Computed values

Calculations on an O atom (neighbours Ga at 1.82 Å (which has 4 O), Ga at 1.91 Å (4 O), Ga at 1.92 Å (4 O); 1.72 Å from the defect) at an O vacancy (charge +2; the missing O was bonded to 2 Ga and 1 Zn; nearest metals Ga at 1.8 Å, Zn at 2.3 Å, Ga at 2.4 Å, Ga at 3.1 Å and Ga at 3.1 Å) in amorphous Ga-Zn-O with Ga:Zn = 2:1 with r²SCAN (remark: such values missed their lab check; a learned potential made the glass) yield a nuclear quadrupole coupling constant C_Q of ¹⁷O of 6.61 MHz and an electric field gradient asymmetry parameter of 0.08. With HSE06 on r2SCAN geometries, we obtain for an O atom (bonded to 1 In and 2 Ga; 3.60 Å from the defect) at interstitial H (charge -1; as H on metal; nearest metals In at 1.8 Å, Ga at 2.9 Å, Ga at 3.0 Å, Ga at 3.2 Å and Ga at 3.3 Å) in amorphous In-Ga-O with In:Ga = 1:1 (remark: such values missed their lab check; a learned potential made the glass; usually not the lowest form at this charge) a nuclear quadrupole coupling constant C_Q of ¹⁷O of 5.77 MHz. With HSE06 on r2SCAN geometries, we obtain for an O atom (bonded to 4 In; 3.28 Å from the defect) at an O vacancy (charge +2; the missing O was bonded to 2 In and 1 Zn; nearest metals Zn at 1.5 Å, In at 2.1 Å, Zn at 2.7 Å, In at 2.9 Å and Zn at 3.1 Å) in amorphous In-Zn oxide (In:Zn = 2:1) (remark: such values missed their lab check; a learned potential made the glass) a nuclear quadrupole coupling constant C_Q of ¹⁷O of -2.02 MHz. With LAK on r2SCAN geometries, we obtain for an O atom (bonded to 1 In and 3 Zn; 1.90 Å from the defect) at interstitial H (charge -1; as a hydroxyl; nearest metals Zn at 2.4 Å, Zn at 2.5 Å, Zn at 2.5 Å, Zn at 2.5 Å and In at 3.1 Å) in amorphous In-Zn-O with In:Zn = 1:2 (remark: such values missed their lab check; a learned potential made the glass; it may ionize in a larger cell; metals trap two of the electrons, and in HSE06 such forms are almost never as stable as charge +1; includes a lasting rearrangement of the glass) a nuclear quadrupole coupling constant C_Q of ¹⁷O of 3.18 MHz. Calculations on an O atom (bonded to 1 In and 2 Ga at 1.82 to 2.12 Å) in a-InGaZnO (In:Ga:Zn = 2:3:1) (defect-free quenched configuration #5) with LAK on r2SCAN geometries (remark: such values missed their lab check; a learned potential made the glass) yield a nuclear quadrupole coupling constant C_Q of ¹⁷O of 4.95 MHz. Calculations on an O atom (bonded to 2 In and 1 Ga; 3.43 Å from the defect) at an O vacancy (charge +2; the missing O was bonded to 3 Ga; nearest metals Ga at 2.2 Å, Ga at 2.5 Å, Ga at 2.6 Å, Ga at 2.8 Å and Ga at 3.1 Å) in amorphous In-Ga-O with In:Ga = 2:1 with LAK on r2SCAN geometries (remark: such values missed their lab check; a learned potential made the glass; the structure isn't a minimum in HSE06) yield a nuclear quadrupole coupling constant C_Q of ¹⁷O of 4.41 MHz. With LAK on r2SCAN geometries, we obtain for an O atom (bonded to 1 In, 1 Ga and 2 Zn; 2.96 Å from the defect) at interstitial H (charge -1; as H on metal; nearest metals In at 1.8 Å, Ga at 2.2 Å, Zn at 2.6 Å, Zn at 2.7 Å and Ga at 2.9 Å) in a-InGaZnO (In:Ga:Zn = 5:1:6) (remark: such values missed their lab check; a learned potential made the glass; usually not the lowest form at this charge) a nuclear quadrupole coupling constant C_Q of ¹⁷O of 1.89 MHz. With LAK on r2SCAN geometries, we obtain for an O atom (bonded to 3 Ga at 1.81 to 2.16 Å) in non-crystalline Ga$_2$O$_3$ (defect-free quenched configuration #7) (remark: such values missed their lab check; a learned potential made the glass) a nuclear quadrupole coupling constant C_Q of ¹⁷O of 5.33 MHz. Calculations on an O atom (bonded to 1 In and 2 Ga; 2.94 Å from the defect) at an O vacancy with two H 3.5 and 4.1 Å away (charge 0; as two H on metals; the missing O was bonded to 1 In and 2 Ga; the metals nearest to the vacant site are Ga at 2.0 Å, In at 2.0 Å, Ga at 2.3 Å, In at 3.0 Å and In at 3.5 Å) in amorphous In-Ga oxide (In:Ga = 1:2) with LAK on r2SCAN geometries (remark: such values missed their lab check; a learned potential made the glass) yield a nuclear quadrupole coupling constant C_Q of ¹⁷O of 5.33 MHz. With LAK on r2SCAN geometries, we obtain for an O atom (bonded to 1 In, 1 Ga and 1 Zn at 1.81 to 2.11 Å) (the higher in coupling of 2 such) in a-InGaZnO (In:Ga:Zn = 1:2:1) (defect-free quenched configuration #7) (remark: such values missed their lab check; a learned potential made the glass) a nuclear quadrupole coupling constant C_Q of ¹⁷O of 4.94 MHz. With HSE06 on r2SCAN geometries, we obtain for an O atom (bonded to 2 In and 1 Ga; 2.67 Å from the defect) at an O vacancy holding two H (charge 0; as two H on metals; the missing O was bonded to 1 In and 2 Ga; nearest metals Ga at 1.6 Å, Ga at 2.1 Å, In at 2.4 Å, Ga at 3.2 Å and Ga at 3.6 Å) in amorphous In-Ga-O with In:Ga = 1:5 (remark: such values missed their lab check; a learned potential made the glass) a nuclear quadrupole coupling constant C_Q of ¹⁷O of 6.07 MHz. Calculations on an O atom (bonded to 2 Ga and 1 Zn; 3.82 Å from the defect) at interstitial H (charge -1; as H on metal; nearest metals Ga at 1.5 Å, Zn at 2.1 Å, Ga at 2.5 Å, Ga at 2.8 Å and Ga at 2.9 Å) in amorphous Ga-Zn-O with Ga:Zn = 5:1 with LAK on r2SCAN geometries (remark: such values missed their lab check; a learned potential made the glass; usually not the lowest form at this charge) yield a nuclear quadrupole coupling constant C_Q of ¹⁷O of 5.89 MHz. Calculations on an O atom (bonded to 4 In at 2.14 to 2.23 Å) in a-InGaZnO (In:Ga:Zn = 3:2:1) (defect-free quenched configuration #3) with LAK on r2SCAN geometries (remark: such values missed their lab check; a learned potential made the glass) yield a nuclear quadrupole coupling constant C_Q of ¹⁷O of -1.45 MHz. With r²SCAN, we obtain for an O atom (bonded to 4 In; 3.66 Å from the defect) at interstitial H (charge -1; as a hydroxyl; nearest metals In at 2.3 Å, In at 2.7 Å, In at 2.7 Å, In at 2.8 Å and In at 3.1 Å) in non-crystalline In$_2$O$_3$ (remark: such values missed their lab check; a learned potential made the glass; it may ionize in a larger cell; metals trap two of the electrons, and in HSE06 such forms are almost never as stable as charge +1; includes a lasting rearrangement of the glass) a nuclear quadrupole coupling constant C_Q of ¹⁷O of -3.05 MHz and an electric field gradient asymmetry parameter of 0.44. With r²SCAN, we obtain for an O atom (bonded to 2 Ga and 1 Zn; 2.84 Å from the defect) at interstitial H (charge +1; as a hydroxyl; nearest metals Zn at 2.3 Å, Ga at 2.3 Å, Zn at 2.8 Å, Ga at 2.9 Å and Ga at 3.0 Å) in a-InGaZnO (In:Ga:Zn = 1:3:2) (remark: such values missed their lab check; a learned potential made the glass; includes a lasting rearrangement of the glass) a nuclear quadrupole coupling constant C_Q of ¹⁷O of 5.77 MHz and an electric field gradient asymmetry parameter of 0.37. Calculations on an O atom (bonded to 1 In, 2 Ga and 1 Zn; 3.02 Å from the defect) at interstitial H (charge -1; as a hydroxyl; nearest metals Ga at 2.3 Å, Ga at 2.5 Å, Ga at 2.5 Å, Ga at 2.6 Å and Ga at 2.7 Å) in a-InGaZnO (In:Ga:Zn = 1:4:1) with LAK on r2SCAN geometries (remark: such values missed their lab check; a learned potential made the glass; it may ionize in a larger cell; metals trap two of the electrons, and in HSE06 such forms are almost never as stable as charge +1) yield a nuclear quadrupole coupling constant C_Q of ¹⁷O of 1.53 MHz.